- amorphous InGaZnO4 of low density (5.53 g/cm³), O atom (neighbours Ga at 1.87 Å (which has 4 O), In at 2.15 Å (5 O), In at 2.19 Å (5 O); 2.86 Å from the defect) at an O vacancy (charge 0; the missing O was bonded to 3 In; nearest metals In at 1.8 Å, In at 2.3 Å, In at 2.3 Å, Ga at 3.6 Å and Zn at 3.6 Å): HSE06 on r²SCAN geometries (remark: such values missed their lab check; a learned potential made the glass; the sign means little, as η is near 1) ¹⁷O C_Q -4.17 MHz, electric-field-gradient (EFG) asymmetry η 0.90
- amorphous In-Ga-Zn-O (In:Ga:Zn = 2:1:1), O atom (bonded to 1 In, 1 Ga and 1 Zn; 3.38 Å from the defect) at an O vacancy holding one H (charge +1; as H on metal; the missing O was bonded to 3 In and 1 Zn; nearest metals Zn at 1.9 Å, In at 2.1 Å, In at 2.5 Å, In at 2.6 Å and Zn at 3.5 Å): HSE06 on r²SCAN geometries (remark: such values missed their lab check; a learned potential made the glass) ¹⁷O C_Q 5.72 MHz
- amorphous In-Ga-Zn-O (In:Ga:Zn = 5:1:6), O atom (of a hydroxyl; neighbours Zn at 2.10 Å (which has 4 O), In at 2.25 Å (6 O), In at 2.32 Å (6 O); H at 0.973 Å; 0.97 Å from the defect) at interstitial H (charge +1; as a hydroxyl; nearest metals Zn at 2.3 Å, Zn at 2.5 Å, In at 2.5 Å, In at 2.7 Å and In at 2.9 Å): LAK on r²SCAN geometries (remark: such values missed their lab check; a learned potential made the glass) ¹⁷O C_Q -6.80 MHz, electric-field-gradient (EFG) asymmetry η 0.28
- amorphous In-Ga-Zn-O (In:Ga:Zn = 10:1:1), O atom (bonded to 3 In and 1 Ga at 1.89 to 2.33 Å), pristine structure from quench run 1: r2SCAN meta-GGA (remark: such values missed their lab check; a learned potential made the glass) ¹⁷O C_Q -2.31 MHz, electric-field-gradient (EFG) asymmetry η 0.41
- amorphous In-Ga-Zn-O (In:Ga:Zn = 3:1:1), O atom (bonded to 4 In; 3.27 Å from the defect) at an O vacancy (charge 0; the missing O was bonded to 3 In; nearest metals In at 1.7 Å, In at 2.0 Å, In at 2.6 Å, Zn at 3.3 Å and In at 3.6 Å): HSE06 on r²SCAN geometries (remark: such values missed their lab check; a learned potential made the glass) ¹⁷O C_Q -2.36 MHz
- amorphous In-Ga-Zn-O (In:Ga:Zn = 1:1:4), O atom (of a hydroxyl; neighbours Ga at 1.89 Å (which has 4 O), Zn at 2.05 Å (3 O), Zn at 2.26 Å (5 O); H at 0.976 Å; 0.98 Å from the defect) at interstitial H (charge -1; as a hydroxyl; nearest metals Zn at 2.4 Å, Zn at 2.5 Å, Ga at 2.5 Å, Ga at 2.8 Å and In at 3.2 Å): HSE06 on r²SCAN geometries (remark: such values missed their lab check; a learned potential made the glass; it may ionize in a larger cell; metals trap two of the electrons, and in HSE06 such forms are almost never as stable as charge +1; includes a lasting rearrangement of the glass) ¹⁷O C_Q -5.34 MHz, electric-field-gradient (EFG) asymmetry η 0.45
- indium gallium oxide (amorphous, 3 In per 1 Ga), O atom (bonded to 4 In; 3.02 Å from the defect) at an O vacancy (charge 0; the missing O was bonded to 3 In; nearest metals In at 1.7 Å, In at 2.0 Å, In at 2.1 Å, In at 3.7 Å and In at 3.7 Å): r2SCAN meta-GGA (remark: such values missed their lab check; a learned potential made the glass; the structure isn't a minimum in HSE06; it may ionize in a larger cell; the sign means little, as η is near 1) ¹⁷O C_Q 2.08 MHz, electric-field-gradient (EFG) asymmetry η 0.94
- amorphous In-Ga-Zn-O (In:Ga:Zn = 2:2:1), O atom (bonded to 3 In and 1 Zn; 2.92 Å from the defect) at interstitial H (charge -1; as H on metal; nearest metals Ga at 1.8 Å, In at 1.9 Å, Ga at 2.8 Å, In at 3.1 Å and In at 3.3 Å): LAK on r²SCAN geometries (remark: such values missed their lab check; a learned potential made the glass; usually not the lowest form at this charge; the sign means little, as η is near 1) ¹⁷O C_Q -2.58 MHz
- amorphous Ga-Zn oxide (Ga:Zn = 2:1), O atom (bonded to 3 Ga; 2.80 Å from the defect) at interstitial H (charge -1; as H on metal; nearest metals Ga at 1.6 Å, Ga at 2.1 Å, Ga at 2.9 Å, Zn at 3.1 Å and Zn at 3.2 Å): r2SCAN meta-GGA (remark: such values missed their lab check; a learned potential made the glass; usually not the lowest form at this charge; includes a lasting rearrangement of the glass) ¹⁷O C_Q 5.17 MHz, electric-field-gradient (EFG) asymmetry η 0.60
- amorphous In-Ga oxide (In:Ga = 2:1), O atom (bonded to 4 In at 2.17 to 2.22 Å), defect-free, quenched sample 2: r²SCAN with semicore states (remark: such values missed their lab check; a learned potential made the glass) ¹⁷O C_Q 2.08 MHz
- amorphous In-Ga-Zn-O (In:Ga:Zn = 4:1:1), O atom (bonded to 1 In and 3 Zn; 2.74 Å from the defect) at an O vacancy (charge +2; the missing O was bonded to 1 In, 1 Ga and 2 Zn; nearest metals In at 2.3 Å, Zn at 2.4 Å, Zn at 2.5 Å, Ga at 3.1 Å and Zn at 3.2 Å): LAK on r²SCAN geometries (remark: such values missed their lab check; a learned potential made the glass; includes a lasting rearrangement of the glass) ¹⁷O C_Q 2.15 MHz
- indium zinc oxide (amorphous, 1 In per 1 Zn), O atom (of a hydroxyl; neighbours In at 2.15 Å (which has 6 O), In at 2.18 Å (6 O), In at 2.54 Å (6 O); H at 0.993 Å; 0.99 Å from the defect) at interstitial H (charge +1; as a hydroxyl; nearest metals In at 2.6 Å, Zn at 2.6 Å, In at 2.7 Å, In at 2.9 Å and In at 3.0 Å): LAK on r²SCAN geometries (remark: such values missed their lab check; a learned potential made the glass; includes a lasting rearrangement of the glass) ¹⁷O C_Q -4.93 MHz, electric-field-gradient (EFG) asymmetry η 0.58
- amorphous In-Ga-Zn-O (In:Ga:Zn = 1:3:2), O atom (bonded to 2 In and 1 Ga; 2.77 Å from the defect) at an O vacancy holding two H (charge +2; as one H on metal and a hydroxyl; the missing O was bonded to 2 In, 1 Ga and 1 Zn; nearest metals Ga at 1.7 Å, In at 2.2 Å, Zn at 2.6 Å, In at 2.7 Å and Ga at 3.7 Å): r2SCAN meta-GGA (remark: such values missed their lab check; a learned potential made the glass) ¹⁷O C_Q 3.41 MHz, electric-field-gradient (EFG) asymmetry η 0.79
- amorphous In-Ga-Zn oxide (In:Ga:Zn = 1:3:6), O atom (bonded to 4 Zn; 3.71 Å from the defect) at an O vacancy holding one H (charge +1; as H on metal; the missing O was bonded to 2 Ga and 2 Zn; nearest metals Ga at 1.9 Å, Zn at 2.1 Å, Zn at 2.5 Å, Ga at 3.0 Å and Zn at 3.1 Å): LAK on r²SCAN geometries (remark: such values missed their lab check; a learned potential made the glass) ¹⁷O C_Q 2.20 MHz
- amorphous Ga2O3, O atom (bonded to 3 Ga; 2.85 Å from the defect) at interstitial H (charge +1; as a hydroxyl; nearest metals Ga at 2.4 Å, Ga at 2.5 Å, Ga at 3.0 Å, Ga at 3.3 Å and Ga at 3.4 Å): r2SCAN meta-GGA (remark: such values missed their lab check; a learned potential made the glass) ¹⁷O C_Q 6.39 MHz, electric-field-gradient (EFG) asymmetry η 0.24
- amorphous In-Ga-Zn-O (In:Ga:Zn = 4:2:3), O atom (bonded to 1 In, 1 Ga and 1 Zn; to 2 In and 1 Ga without the defect; 2.48 Å from the defect) at interstitial H (charge -1; as H on metal; nearest metals In at 1.8 Å, In at 2.0 Å, Ga at 2.8 Å, Zn at 3.3 Å and Zn at 3.4 Å): LAK on r²SCAN geometries (remark: such values missed their lab check; a learned potential made the glass; usually not the lowest form at this charge; includes a lasting rearrangement of the glass) ¹⁷O C_Q 4.20 MHz
- amorphous In2O3, O atom (bonded to 4 In at 2.13 to 2.52 Å), pristine structure from quench run 4: r²SCAN with semicore states (remark: such values missed their lab check; a learned potential made the glass) ¹⁷O C_Q -2.29 MHz
- indium gallium oxide (amorphous, 1 In per 5 Ga), O atom (bonded to 3 Ga; 2.56 Å from the defect) at an O vacancy holding two H (charge 0; as two H on metals; the missing O was bonded to 1 In and 3 Ga; nearest metals Ga at 2.1 Å, Ga at 2.1 Å, In at 2.3 Å, Ga at 2.8 Å and In at 3.5 Å): HSE06 on r²SCAN geometries (remark: such values missed their lab check; a learned potential made the glass) ¹⁷O C_Q 6.38 MHz